Simulation summary

## cubic BN, Mn-on-B substitution (Mn$_{\mathrm{B}}$), q = +1, S = 1/2, near-D2d symmetry
hybrid DFT (HSE06) results
net spin magnetization summed over all B sites: 0.07 electrons
net spin magnetization summed over all Mn sites: 1.04 electrons
net spin magnetization summed over all N sites: -0.11 electrons